First-principles data

[r2SCAN] baddeleyite-type HfO₂, sulfur–magnesium defect pair (S_O–Mg_Hf), charge 0, on the O site with 3 Hf at 2.04 to 2.14 Å, atom: Mg with 6 O at 1.96 to 2.39 Å and 1 S at 2.66 Å, part of the defect: ground-state Bader charge of Mg = 1.70 e
[PBEsol] a 4-atom Co cluster on β-Si3N4(10-10) with 4.5 NH2 and 4.5 NH per nm², unreacted with the surface (remark: the same calculation in r2SCAN+rVV10 missed its lab check; may include a change of the surface itself; an atom lies within the surface; the flat form isn't level): flat-lying to heaped or upright conversion energy = -0.04 eV
[r²SCAN on HSE06 geometries] corundum (Al₂O₃), yttrium–calcium defect pair (Y_Al–Ca_Al), charge 0, spin 1/2, about C1 symmetry, nucleus: Al with 6 O at 1.84 to 1.98 Å, 1.98 Å from the atom with the most spin: ²⁷Al CQ = 5.68 MHz, N↑ − N↓ in the atom's Voronoi cell = -0.001 electrons
[r2SCAN] cubic O₃Sc₂, vacancy–nitrogen defect pair (Vac_O–N_O), lowest formation energy configuration for each q (remark: not checked against measurements): relaxation volume for q = -1, EF at the VBM = 3.3 Å^3, relaxation volume ΔV_rel of the -1 charge state, Fermi energy at the conduction band edge = 2.0 Å^3, lower bound over defect orientations of the formation energy change per unit tensile biaxial strain in the (001) plane, charge -1, Fermi level at VBM = -53 meV/%, largest (most positive) strain derivative of the formation energy among defect orientations, (001) biaxial tension, charge state -1, Fermi level at the valence band maximum = -29 meV/%, dE_f/dε for uniaxial stress ∥ [110] (ε > 0 in tension, q = -1, EF = E_VBM, min. over orientations) = -28 meV/%, formation energy change per unit tensile strain under [110] uniaxial stress, highest value over orientations, q = -1, EF at the valence band maximum = -8 meV/%
[RPBE//rev-vdW-DF2] H₂O adsorbed on Ru(0001) precovered with 3.1 Me-amd per nm², 1.59 nm² cell, Me-amd: N,N'-dimethylacetamidinate (remark: the same calculation in rev-vdW-DF2 missed its lab check on clean surfaces): adsorption energy E_ads (negative = bound) = 0.07 eV
[r2SCAN] Aurivillius-phase Bi₂O₉SrTa₂ (Cmc2₁, orthorhombic), lithium incorporated on the strontium sublattice (Li_Sr): d_min(Li–O), q = +1 = 2.15 Å, displacement of Li from the lattice site in charge state +1 = 0.44 Å, d_min(Li–O), q = 0 = 2.04 Å, displacement of Li from the lattice site in charge state 0 = 0.74 Å
[transition-state theory on RPBE with r²SCAN+rVV10's prefactor] adsorbed Ni monomer on compressively strained Ta(110) (1.5%, biaxial) (remark: not checked against measurements): hopping rate per path in the easiest direction at 25 °C = 50000 s⁻¹, hopping rate per path in the easiest direction at 100 °C = 1.7e+06 s⁻¹, hopping rate per path in the easiest direction at 250 °C = 9e+07 s⁻¹, hopping rate per path in the easiest direction at 400 °C = 8.2e+08 s⁻¹
[rev-vdW-DF2] bare rutile SnO2(110), ordered monolayer of the carboxylic acid C19H38O2 (R-COOH → RCOO* + H*, R = octadecyl, H* on a surface anion), 3.11 molecules per nm², 2 per cell (remark: this kind of calculation missed its lab check; sensitive to the slab's thickness): z_max(molecules) − z_max(uncoated surface), excluding H atoms = 13.9 Å
[r2SCAN] amorphous InGaZnO4, Ga atom (bonded to 4 O; 2.81 Å from the defect) at an O vacancy with one H 4.2 Å away (charge -1; as H on metal; the missing O was bonded to 2 In, 1 Ga and 1 Zn; the metals nearest to the vacant site are In at 1.6 Å, In at 2.0 Å, Zn at 2.2 Å, Ga at 3.3 Å and Ga at 3.4 Å) (remark: such values missed their lab check; a learned potential made the glass; metals trap two of the electrons, and in HSE06 such forms are almost never as stable as charge +1): C_Q (e²qQ/h) of ⁷¹Ga = 24.5 MHz, EFG tensor asymmetry = 0.57
[binary-encounter-Bethe (BEB) theory on G0W0 levels//ωB97X-D3(BJ)] gaseous GaI3, name: gallium triiodide (remark: not checked against measurements): electron energy at the peak of the ionisation cross section = 55 eV
[r2SCAN] amorphous InGaZnO_x (In/Ga/Zn molar ratio 2/1/3), Zn atom (bonded to 4 O; to 5 O without the defect; 2.53 Å from the defect) at an O vacancy holding one H (charge -1; as H on metal; the missing O was bonded to 2 In, 1 Ga and 1 Zn; nearest metals In at 2.0 Å, In at 2.2 Å, Zn at 2.5 Å, Ga at 3.0 Å and Zn at 3.1 Å) (remark: not checked against measurements; a learned potential made the glass; metals trap two of the electrons, and in HSE06 such forms are almost never as stable as charge +1; without the cell's charged background, about 0.2 eV higher per unit of positive charge; with the core hole its sign may differ): Zn 1s binding energy shift in the initial-state approximation, relative to the Zn mean in the pristine film = 0.34 eV, change in the atom's initial-state Zn 1s binding energy on introducing the defect = 0.20 eV
[r²SCAN on HSE06 geometries] wurtzite AlN, zinc–hafnium defect pair (Zn_Al–Hf_Al), charge -1, spin 1/2, about Cs symmetry, nucleus: Al with 4 N at 1.87 to 1.90 Å, 5.28 Å from the atom with the most spin: ²⁷Al CQ = 1.96 MHz, N↑ − N↓ in the atom's Voronoi cell = 0.009 electrons